gas-phase ligand exchange Rh(acac)3 + AlH3 → RhH(acac)2 + AlH2(acac), acac: acetylacetonate
functional: transition-state theory with Eckart tunneling on PW6B95-D3(BJ)//ωB97X-D3(BJ)
remark: not checked against measurements
log10 of the rate constant in cm³ molecule⁻¹ s⁻¹ (100 °C, high-pressure limit): -17.6
log10 of the rate constant in cm³ molecule⁻¹ s⁻¹ (200 °C, high-pressure limit): -16.6
log10 of the rate constant in cm³ molecule⁻¹ s⁻¹ (300 °C, high-pressure limit): -15.9
log10 of the rate constant in cm³ molecule⁻¹ s⁻¹ (400 °C, high-pressure limit): -15.4

gas-phase formation of SiHCl(CH₃)₂ and AlH₂(CH₃) from SiCl(CH₃)₃ and AlH₃ via ligand exchange
functional: transition-state theory with Eckart tunneling on PBE0-D3(BJ)//ωB97X-D3(BJ)
remark: not checked against measurements
log10 of the rate constant in cm³ molecule⁻¹ s⁻¹ (100 °C, high-pressure limit): -25.5
log10 of the rate constant in cm³ molecule⁻¹ s⁻¹ (200 °C, high-pressure limit): -23.0
log10 of the rate constant in cm³ molecule⁻¹ s⁻¹ (300 °C, high-pressure limit): -21.4
log10 of the rate constant in cm³ molecule⁻¹ s⁻¹ (400 °C, high-pressure limit): -20.3

gas-phase reaction Al(CH₃)₂Cl + CH₃OH → Al(CH₃O)(CH₃)Cl + CH₄
functional: transition-state theory with Eckart tunneling on PBE0-D3(BJ)//ωB97X-D3(BJ)
remark: the same calculation in ωB97M-V missed its lab check on rates; overstated, as the saddle lies below the reactants
log10 of the rate constant in cm³ molecule⁻¹ s⁻¹ (100 °C, high-pressure limit): -10.9
log10 of the rate constant in cm³ molecule⁻¹ s⁻¹ (200 °C, high-pressure limit): -11.6
log10 of the rate constant in cm³ molecule⁻¹ s⁻¹ (300 °C, high-pressure limit): -12.0
log10 of the rate constant in cm³ molecule⁻¹ s⁻¹ (400 °C, high-pressure limit): -12.3

gas-phase silylation Ta((CH3)3CN)(N(CH3)2)3 + SiH4 → Ta((CH3)3CN)(N(CH3)2)2(SiH3) + HN(CH3)2
functional: transition-state theory with Eckart tunneling on ωB97M-V//ωB97X-D3(BJ)
remark: not checked against measurements
log10 of the rate constant in cm³ molecule⁻¹ s⁻¹ (100 °C, high-pressure limit): -30.2
log10 of the rate constant in cm³ molecule⁻¹ s⁻¹ (200 °C, high-pressure limit): -26.5
log10 of the rate constant in cm³ molecule⁻¹ s⁻¹ (300 °C, high-pressure limit): -24.0
log10 of the rate constant in cm³ molecule⁻¹ s⁻¹ (400 °C, high-pressure limit): -22.2

gas-phase reaction Mo(cyclo[CH2CHCHCHCHCHCH])(CO)2 + SiF(OH)(OSiH3)2 → MoH(cyclo[CH2CHCHCHCHCHCH])(OSiF(OSiH3)2)(CO)2, second reactant: a molecular model of a silanol beside a fluoride; surface modeled: silica
functional: transition-state theory with Eckart tunneling on r2SCAN-D4//ωB97X-D3(BJ)
remark: not checked against measurements; overstated, as the saddle lies below the reactants
log10 of the rate constant in cm³ molecule⁻¹ s⁻¹ (100 °C, high-pressure limit): -13.5
log10 of the rate constant in cm³ molecule⁻¹ s⁻¹ (200 °C, high-pressure limit): -14.4
log10 of the rate constant in cm³ molecule⁻¹ s⁻¹ (300 °C, high-pressure limit): -14.9
log10 of the rate constant in cm³ molecule⁻¹ s⁻¹ (400 °C, high-pressure limit): -15.3

the gas-phase reaction MoOCl4 + Si(OH)(CH3)(OSiH3)2 → MoO(OSi(CH3)(OSiH3)2)Cl3 + HCl, second reactant: a molecular model of a silanol beside a methyl; surface modeled: a low-k organosilicate
functional: transition-state theory with Eckart tunneling on r2SCAN-D4//ωB97X-D3(BJ)
remark: not checked against measurements
log10 of the rate constant in cm³ molecule⁻¹ s⁻¹ (100 °C, high-pressure limit): -16.4
log10 of the rate constant in cm³ molecule⁻¹ s⁻¹ (200 °C, high-pressure limit): -16.4
log10 of the rate constant in cm³ molecule⁻¹ s⁻¹ (300 °C, high-pressure limit): -16.5
log10 of the rate constant in cm³ molecule⁻¹ s⁻¹ (400 °C, high-pressure limit): -16.5

gas-phase ligand exchange via proton transfer NbCl₅ + HN(CH₃)₂ → Nb(N(CH₃)₂)Cl₄ + HCl
functional: transition-state theory with Eckart tunneling on r2SCAN-D4//ωB97X-D3(BJ)
remark: the same calculation in ωB97M-V missed its lab check on rates
log10 of the rate constant in cm³ molecule⁻¹ s⁻¹ (100 °C, high-pressure limit): -18.6
log10 of the rate constant in cm³ molecule⁻¹ s⁻¹ (200 °C, high-pressure limit): -17.7
log10 of the rate constant in cm³ molecule⁻¹ s⁻¹ (300 °C, high-pressure limit): -17.0
log10 of the rate constant in cm³ molecule⁻¹ s⁻¹ (400 °C, high-pressure limit): -16.5

gas-phase reaction HfCpCl3 + Si(OH)(NH2)3 → Hf(OSi(NH2)3)Cl3 + CpH, second reactant: a molecular model of a silanol on nitride; surface modeled: silicon nitride
functional: transition-state theory with Eckart tunneling on PW6B95-D3(BJ)//ωB97X-D3(BJ)
remark: not checked against measurements; another of the model's groups binds in the highest saddle, which may lie too low
log10 of the rate constant in cm³ molecule⁻¹ s⁻¹ (100 °C, high-pressure limit): -20.1
log10 of the rate constant in cm³ molecule⁻¹ s⁻¹ (200 °C, high-pressure limit): -19.6
log10 of the rate constant in cm³ molecule⁻¹ s⁻¹ (300 °C, high-pressure limit): -19.2
log10 of the rate constant in cm³ molecule⁻¹ s⁻¹ (400 °C, high-pressure limit): -18.9